We ran PET-MAD-S 1.6 (machine-learned potential) on beta-TaNO (P2<sub>1</sub>/c) (+1.5% [100] uniaxial strain, lateral dimensions fixed) and found that its energy relative to the unstrained cell is 3.375 meV/atom and its uniaxial stress, positive in tension is 6.675 GPa.